DFT results

Ag2CdS2Se2Sn (Pm) was studied in HSE, where its energy of mixing from Ag2CdSnS4 and Ag2CdSnSe4 in the Pm structure equals 13.92 meV/atom.